Sb on the Fe site ($\mathrm{Sb_{Fe}}$) in L12 FePd$_3$ (dopant: Sb, 11.1%) was studied in DFT (r2SCAN), where its lattice constant a equals 3.879 Å, its mean distance from the doped site to its 12 nearest neighbours equals 2.793 Å and its change in volume per atom equals 1.467 %. Mo on the Ti site ($\mathrm{Mo_{Ti}}$) in Ti$_2$CGe (R-3m, No. 166) (1-in-14 replacement) was studied in DFT (r2SCAN), where its lattice constant a equals 3.086 Å, its lattice constant c equals 19.50 Å, its mean distance from the doped site to its 3 nearest neighbours equals 2.111 Å and its change in volume per atom equals -0.147 %. Ti substituting for Nb (site 1 of 2) in Nb3Ni5Sb5 (P1) (1 in 6) was studied in DFT (r2SCAN), where its lattice constant a equals 5.923 Å, its lattice constant b equals 7.168 Å, its lattice constant c equals 7.195 Å, its mean distance from the doped site to its 4 nearest neighbours equals 2.479 Å and its change in volume per atom equals -0.320 %. Zr on the Ca site ($\mathrm{Zr_{Ca}}$) (site 1 of 3) in ordered Sr$_{0.25}$Ca$_{0.75}$Mg (P4/mmm, No. 123) (dopant: Zr, 16.7%) was studied in DFT (r2SCAN), where its lattice constant a equals 5.565 Å, its lattice constant c equals 8.082 Å, its mean distance from the doped site to its 8 nearest neighbours equals 3.110 Å and its change in volume per atom equals -4.391 %.